Calculated properties

1. iron vanadate (space group I4<sub>1</sub>md): r2SCAN+U calculated E<sub>g</sub> 1.3 eV [observed: FeVO4 (P-1): optical gap = 2.1 eV]
2. calcium tungsten indium arsenide (Ca<sub>3</sub>WInAs<sub>5</sub>) (space group Cm), no spin: r²SCAN ΔE<sub>f</sub> -0.7 eV/atom
3. nickel molybdenum oxide (NiMoO<sub>3</sub>) (space group Pnma): r2SCAN+U ΔE<sub>f</sub> -1.6 eV/atom
4. LaTm<sub>3</sub>Se<sub>3</sub>S<sub>3</sub> (space group I2<sub>1</sub>3): r²SCAN (remark: 4f moments left out) net magnetization 0.0 μB/atom
5. Cs-Au-Bi compound Cs<sub>2</sub>AuBi (space group P4<sub>2</sub>/m): r²SCAN ΔE<sub>f</sub> -0.5 eV/atom
6. nickel gallium germanide (Ni<sub>3</sub>Ga<sub>2</sub>Ge) (space group P-62m): r²SCAN ρ<sub>calc</sub> 7.63 g/cm³, energy above the convex hull of competing phases 191 meV atom⁻¹, cohesive energy (E<sub>coh</sub>) 4.09 eV/atom, DOS at the Fermi level 0.65 per eV per atom
7. Ru<sub>3</sub>S<sub>5</sub>F<sub>2</sub> (space group P2<sub>1</sub>/c): r2SCAN+rVV10 ΔE<sub>f</sub> -1.0 eV/atom
8. NaSbBrF<sub>3</sub> (space group R32): the RPA on formation and cohesion (on r2SCAN's orbitals) ACFDT-RPA formation energy -2.15 eV/atom, cohesive energy E<sub>coh</sub> from ACFDT-RPA 3.33 eV/atom
9. GaTiAsO6 (space group P42nm): r2SCAN+rVV10 ρ<sub>calc</sub> 5.47 g/cm³, energy above the convex hull of competing phases 10 meV atom⁻¹, cohesive energy (E<sub>coh</sub>) 5.38 eV/atom
10. copper ferrite (space group Pnma): r2SCAN+U net magnetization 0.0 μB/atom [observed: CuFe2O4 (inverse spinel): saturation moment per atom = 0.186 μB (0 K)]
11. holmium iron carbide (HoFeC<sub>2</sub>) (space group Cc): r²SCAN (remark: 4f levels left out) calculated E<sub>g</sub> 0.0 eV
12. Pb2PoS (space group R-3m): r2SCAN+rVV10 net magnetization 0.0 μB/atom